DFT results

Ga2Ni2PtIrTi2 (#115), fixed Ti2IrPtNi2Al2 cell; DFT (PBEsol); N(E) within ~0.2 eV of E_F: 0.827 states/eV per atom
V2N (P42/mnm); DFT (r2SCAN); N(E) within ~0.2 eV of E_F: 0.861 states/eV per atom